Calculated properties

Formula & Space group & System & Functional & Remark & Result \\
\hline
TiTa3Co8 & P-4m2 & on the lattice of TiMo3Co8 & PBE & - & calculated electronic band gap 0.00 eV \\
CuZr & Pm-3m & - & r²SCAN & - & DOS near E_F (about ±0.2 eV) 1.417 states/eV per atom; ⟨v_F⟩ 2.814 10⁵ m/s; total energy with respect to the Cm structure 52.84 meV atom⁻¹ \\
SnSi2Ge3 & Cc & - & rSCAN & doubtful: it includes the strain energy of another functional's geometry & E_f 0.05 eV/atom \\
Co3P2O9 & I4cm & - & PBE+U & - & mean atomic volume 13.2 Å³ per atom \\